| Formula | Case | Method | Remark | Result |
|---|---|---|---|---|
| dissociative attachment process e + HfOI → O⁻ + HfI in the gas phase | - | CCSD(T)//ωB97X-D3(BJ) | not checked against measurements | thermochemical threshold energy at 0 K 6.21 eV |
| amorphous oxide with a metal composition of In:Ga:Zn = 2:2:1 | 98 O atoms, quenched sample no. 1, free of defects | HSE06 on r2SCAN geometries | such values missed their lab check; a learned potential made the glass | mean size of the quadrupole coupling C_Q of ¹⁷O (over all) 4.26 MHz; mean size of the quadrupole coupling C_Q of ¹⁷O (over the 60 bonded to 3 metals) 5.21 MHz; mean size of the quadrupole coupling C_Q of ¹⁷O (over the 38 bonded to 4 metals) 2.76 MHz |